Computed values

[HSEsol+SOC] Ga4PAs2Sb [R3m, rhombohedral] (remark: doubtful: the gap is so narrow that the bands may be crossed or inverted): theoretical smallest direct gap = 0.094 eV
[HSE06] Al3GaP2Sb2 [P-4m2, tetragonal], +1% [001] uniaxial strain: theoretical smallest direct gap = 1.475 eV
[LDA] CaSr3Br8 [I4/mmm, tetragonal]: theoretical smallest direct gap = 3.695 eV
[PBE0] SnPbNa2Cl6 [R3, rhombohedral], -3% [0001] uniaxial strain: theoretical smallest direct gap = 5.163 eV